Calculated properties

Nb substituting for Sn (site 1 of 2) in SnSi3C2Ge2 (Pm) (1 in 4) was studied in GGA-PBEsol, where its substitution energy equals 0.56 eV.

S substituting for O (S_{O}) in YAsO (Cm, no. 8) (on 1 of 10 sublattice sites) was studied in GGA-PBEsol, where its substitution energy equals 4.55 eV.

Within r2SCAN+rVV10, Sc6SnSe5 (C2/m) is found to have a density of states N(E) averaged over approximately EF ± 0.4 eV of 0.539 states/eV per atom.

Ag substituting for Cd (Ag_{Cd}) in MgCdZn₂O₄ (P2/m, no. 10) (on 1 of 4 sublattice sites) was studied in r2SCAN+D4 (remark: doubtful: the moment doesn't fit the electron count, so bands are partly filled on this k-mesh), where its net spin magnetic moment per cell equals 0.833 μB and its max. atomic spin moment ms equals 0.269 μB.

Within LDA, HfCrN (100) (P4/nmm, no. 129) (9.3 Å thick film) (remark: doubtful: it includes the strain energy of another functional's geometry) is found to have a specific surface energy of 3.58 J m-2.

Within GGA-PBEsol, MoPd₅Cu₂ (Fmmm, no. 69) (remark: doubtful: it relaxed to a cell whose proportions differ from the given one's by over 8%) is found to have an atomic volume of 13.8 Å³/atom.

Ta₃Ru₄Al (R3̄m, no. 166) was studied in HISS, where its density of states N(E) averaged over approximately EF ± 0.4 eV equals 0.523 states/eV per atom.

Within r2SCAN+rVV10, Pd substituting for Co (Pd_{Co}) (site 4 of 7) in Co₇NiCu₄ (P3m1, no. 156) (with 14.3% palladium) is found to have a density of states N(E) averaged over approximately EF ± 0.4 eV of 0.624 states/eV per atom, a spin polarization ratio near the Fermi energy of -49.11 %, a net spin magnetic moment per cell of 11.28 μB and a max. atomic spin moment ms of 1.961 μB.

Within SOGGA, Nb2V3Mo2 (R-3m) is found to have a density of states N(E) averaged over approximately EF ± 0.2 eV of 1.210 states/eV per atom.

Within HSE, Ta substituting for Ti (Ta_{Ti}) in Hf₂Nb₂TiC₅ (R3m, no. 160) (on 1 of 4 sublattice sites) (remark: doubtful: it includes the strain energy of another functional's geometry) is found to have a substitution energy of 0.15 eV.

Within r²SCAN, a neutral Fe-on-Pt antisite defect (Fe_{Pt}) in Fe₂Co₂Pt (R3m, no. 160) (35-atom simulation cell) is found to have a density of states N(E) averaged over approximately EF ± 0.4 eV of 0.703 states/eV per atom, a spin polarization ratio near the Fermi energy of -61.36 %, a net spin magnetic moment per cell of 71.97 μB and a max. atomic spin moment ms of 3.186 μB.

Within r2SCAN+SOC, In substituting for Mg (In_{Mg}) (site 2 of 2) in Mg₃Zn₄O₇ (Imm2, no. 44) (on 1 of 6 sublattice sites) is found to have a theoretical largest energy gap near the Fermi level of 1.526 eV and a theoretical energy gap between occupied and unoccupied states of 0.000 eV.